DFT results

crystal; case; method; remark; result
tungsten atom in place of aluminum at the Σ5 [001](310) symmetric tilt grain boundary in L12 Al₃Sc; substitutional at an Al site 1.9 Å from the GB plane, one solute per 1.06 nm²; DFT (r2SCAN); not checked against measurements; solute segregation energy, referenced to a substitutional site in bulk Al₃Sc (negative values favour segregation) -0.42 eV
Si replacing Sc at the coincidence heterointerface of Al₃Sc(111) and the Ti-terminated (111) face of TiN; one impurity atom per 0.87 nm², near-coincidence match of 1:4 surface cells, in-plane rotation 0°, misfit accommodated by straining TiN -3.4% and -3.4%; DFT (r2SCAN); "not checked against measurements; an idealized interface, with no sites tried inside the TiN"; energy change on moving the solute from a substitutional site in bulk Al₃Sc to the most stable segregation site -1.90 eV